We ran r2SCAN ΔSCF on r2SCAN+rVV10 geometries on a C atom (bonded to 2 H and 2 C; C-C 1.52 to 1.53 Å) of intact adsorbed BuPO3H2 on amorphous SiO2 with 4.1 F per nm² (coverage 0.69 per nm²) (remark: not checked against measurements; one small patch, and a learned potential made the glass; the surface is metastable, as it has a lower form) and found that its core-level C 1s binding-energy shift (relative to C bonded to 2 H and 2 C in gaseous BuPO3H2, 1.52 and 1.53 Å from its heavy neighbours) is 0.50 eV, its initial-state part of the C 1s shift (relative to C bonded to 2 H and 2 C in gaseous BuPO3H2, 1.52 and 1.53 Å from its heavy neighbours) is 1.24 eV and its final-state (screening) part of the C 1s shift (relative to C bonded to 2 H and 2 C in gaseous BuPO3H2, 1.52 and 1.53 Å from its heavy neighbours) is -0.74 eV.